Computed values

Within transition-state theory on r2SCAN+rVV10, MoF6 adsorbed on a full inhibitor layer of bis(dimethylamino)dimethylsilane (bound by SiMe2(NMe2)2 → SiC4H12N* + C2H6N*; 1.3 per nm²), less one molecule per cell, on bare W(110) surface (1.48 nm² cell, gas at 10 Pa) (remark: not checked against measurements; with estimated vibrations) is found to have a log10 of the equilibrium fractional coverage by the intact molecule, ignoring reactions (400 °C) of 0.0.
Bis(tert-butylimido)bis(dimethylamido)molybdenum adsorbed on a full inhibitor layer of ethanol (bound by EtOH + OH* → C2H5O* + H2O; 5.4 per nm²), less one molecule per cell, on amorphous Al2O3 with 7.2 OH per nm² (1.11 nm² cell, gas at 10 Pa) was studied in transition-state theory on optB88-vdW//r2SCAN+rVV10 (remark: not checked against measurements; crowded by its periodic images; one patch of a glass that a learned potential made; the slab has a lower form; with estimated vibrations), where its log10 of the equilibrium fractional coverage by the intact molecule, ignoring reactions (250 °C) equals -3.4.
GeH4 adsorbed on methylated amorphous SiO₂ with 2.8 Si-CH₃/nm² and 1.4 OH/nm² (model of SiOCH) (1.45 nm² cell, gas at 10 Pa) was studied in transition-state theory on rev-vdW-DF2//r2SCAN+rVV10 (remark: not checked against measurements; one patch of a glass that a learned potential made; the slab may have a lower form), where its log10 of the equilibrium fractional coverage by the intact molecule, ignoring reactions (250 °C) equals -7.7.
Within transition-state theory on optB88-vdW//r2SCAN+rVV10, H2O adsorbed on a full inhibitor layer of 3-hexyne (bound by hexyne → C6H9* + ½ H2; 2.7 per nm²) on bare Cu(111) surface (1.48 nm² cell, gas at 10 Pa) (remark: r2SCAN+rVV10 missed its lab check on layers' densities and losses) is found to have a log10 of the equilibrium fractional coverage by the intact molecule, ignoring reactions (250 °C) of -7.3.
(cyclopentadienyl)trimethoxohafnium adsorbed on hydroxylated monoclinic ZrO2(-111), with 4.5 bridging OH per nm² (1.33 nm² cell, gas at 10 Pa) was studied in transition-state theory on r2SCAN+rVV10 (remark: not checked against measurements; includes a rearrangement of the surface), where its log10 of the equilibrium fractional coverage by the intact molecule, ignoring reactions (250 °C) equals 0.0.
Within transition-state theory on ωB97M-V//r2SCAN+rVV10, SiCl4 adsorbed on Si(100) (2×1) reconstructed surface with every dimer atom capped by one Cl (1.18 nm² cell, gas at 10 Pa) (remark: not checked against measurements) is found to have a log10 of the equilibrium fractional coverage by the intact molecule, ignoring reactions (250 °C) of -9.3.
H2 adsorbed on amorphous Si3N4 with 4.3 NH2 and 4.3 NH per nm², carrying the product of N-H* + Ru(EtCp)(dmpd) → N-Ru(EtCp)* + Hdmpd (1.16 nm² cell, gas at 10 Pa) was studied in transition-state theory on r2SCAN+rVV10 (remark: not checked against measurements; includes a rearrangement of the surface; one patch of a glass that a learned potential made; the precursor's own reaction is doubtful; the reference surface relaxed to a lower form; the slab has a lower form), where its log10 of the equilibrium fractional coverage by the intact molecule, ignoring reactions (250 °C) equals -8.2.
Tricarbonyl(trimethylenemethane)ruthenium adsorbed on a full inhibitor layer of butanal (bound by butanal → C4H7O* + ½ H2; 3.8 per nm²) on bare Ru(0001) surface (1.57 nm² cell, gas at 10 Pa) was studied in transition-state theory on rev-vdW-DF2//r2SCAN+rVV10 (remark: not checked against measurements; with estimated vibrations), where its log10 of the equilibrium fractional coverage by the intact molecule, ignoring reactions (250 °C) equals -9.4.
Within transition-state theory on r2SCAN+rVV10, WCl5 adsorbed on amorphous HfO₂ film surface with an areal OH density of 6.7/nm² (1.19 nm² cell, gas at 10 Pa) (remark: not checked against measurements; includes a rearrangement of the surface; one patch of a glass that a learned potential made) is found to have a log10 of the equilibrium fractional coverage by the intact molecule, ignoring reactions (250 °C) of 0.0.
Tetrakis(dimethylamido)hafnium adsorbed on a full inhibitor layer of (dimethylamino)trimethylsilane (bound by SiMe3(NMe2) + H* → SiC3H9* + C2H7N; 3.9 per nm²), less one molecule per cell, on amorphous Ta2O5 with 4.7 OH per nm² (1.27 nm² cell, gas at 10 Pa) was studied in transition-state theory on ωB97M-V//r2SCAN+rVV10 (remark: not checked against measurements; one patch of a glass that a learned potential made; the slab has a lower form; with estimated vibrations), where its log10 of the equilibrium fractional coverage by the intact molecule, ignoring reactions (250 °C) equals -9.7.
Within transition-state theory on rev-vdW-DF2//r2SCAN+rVV10, RuO4 adsorbed on a full inhibitor layer of ethanethiol (bound by EtSH → C2H5S* + ½ H2; 5.0 per nm²), less one molecule per cell, on bare TiN(100) (1.78 nm² cell, gas at 10 Pa) (remark: not checked against measurements; with estimated vibrations) is found to have a log10 of the equilibrium fractional coverage by the intact molecule, ignoring reactions (250 °C) of 0.0.
MoO2Cl2 adsorbed on a full inhibitor layer of hexanethiol (bound by HexSH → C6H13* + S* + ½ H2; 2.6 per nm²) on bare Mo(110) (1.54 nm² cell, gas at 10 Pa) was studied in transition-state theory on r2SCAN+rVV10 (remark: not checked against measurements; the inhibitors move aside, over an unknown barrier; with estimated vibrations), where its log10 of the equilibrium fractional coverage by the intact molecule, ignoring reactions (400 °C) equals 0.0.